Simulation summary

When cubic Sr3Pt4Al4 (I-43m) is calculated with r2SCAN, the average QTAIM charge of Sr is 1.40 e, the average QTAIM charge of Pt is -2.81 e and the average QTAIM charge of Al is 1.76 e.

We ran r2SCAN on CuBSe2 (C2/m) and found that its average QTAIM charge of Cu is 0.52 e, its average QTAIM charge of B is 0.64 e and its average QTAIM charge of Se is -0.58 e.

When tetragonal Ti5Rh3 (P4/mmm) is calculated with r2SCAN, the average QTAIM charge of Ti is 1.00 e and the average QTAIM charge of Rh is -1.56 e.

We ran r2SCAN on tetragonal ordered RhIn0.5Ga0.5 (P4/mmm) and found that its average QTAIM charge of Rh is -0.66 e, its average QTAIM charge of In is 0.66 e and its average QTAIM charge of Ga is 0.67 e.